Simulation summary

- Ga2AlNAs2 (P3m1): DFT (LDA) DOS near E_F (about ±0.2 eV) 0.070 states/eV per atom, Hill-averaged shear modulus G_H 41.86 GPa, Hill-averaged Young's modulus 109.1 GPa, C11 142.3 GPa, C12 72.01 GPa, C13 51.25 GPa
- rock-salt ZrN (Fm-3m), -1.2% biaxial strain in the (001) plane: DFT-PBEsol DOS near E_F (about ±0.2 eV) 0.320 states/eV per atom, average electron speed at the Fermi level 10.38 10⁵ m/s, energy difference ΔE with respect to the unstrained lattice 7.471 meV atom⁻¹, direction-averaged in-plane stress σ_ip (positive for tension) -8.436 GPa